Simulation summary

According to HSE06-D3(BJ)//r²SCAN+rVV10, the etch step (*Si)2(*SiF)SiF + HF(g) → (*Si)(*SiF)SiF2 + *SiH (HF breaking the Si-Si back bond; doped with P; P in place of a subsurface Si, two bonds from the site) on F-Si(100) surface (2×1, 1 F on each dimer atom) (lateral cell size: 1.18 nm²) (remark: r2SCAN+rVV10 missed its lab check on barriers; a state is metallic, and so sensitive to the k-mesh; for very heavy doping, and the dopant's effect is uncertain by about 0.1 eV; its electronic state is in doubt) has an activation barrier (from the adsorbed state) of 1.78 eV, a transition-state energy (relative to the separated reactants) of 1.43 eV and a reverse barrier of 1.82 eV.

According to HSE06-D3(BJ)//r²SCAN+rVV10 with a CCSD(T) cluster correction, the reaction O-H* + SiMe3(NHSiMe3) → O-SiMe2(NHSiMe3)* + CH4 (first ligand exchange) on amorphous SiO2 with 4.1 OH per nm² (1.45 nm² cell) (remark: r2SCAN+rVV10 missed its lab check on barriers; one patch of a glass that a learned potential made) has an activation barrier (from the adsorbed state) of 1.76 eV, a transition-state energy (relative to the separated reactants) of 0.53 eV, a reverse barrier (from the adsorbed products) of 2.78 eV and an overall barrier (largest rise from any state to a later one, desorption included) of 1.76 eV.